Task: estimate the PET-MAD-S 1.6+D3(BJ) (machine-learned potential) result for Sc<sub>4</sub>AlN<sub>5</sub> (space group C2/m).
Answer: lowest zone-centre optic mode frequency (negative when imaginary) 218.7 cm-1